{"compound": "La₂Si₂O₇ with an amorphous structure", "system": "reaction La-O + HBr → La-Br + H-O of one molecule with one La-O bond, at one 2.41 Å bond picked for a low transition state, with the attacked La bonded to 7 O, and the leaving O to 1 Si and 2 La at angles of 97° and 121° to the bond, before the molecule comes", "method": "r2SCAN+rVV10", "remark": "a learned potential made the glass", "Bader charge of the attacked La [e]": 2.23, "Bader charge of the leaving O [e]": -1.55}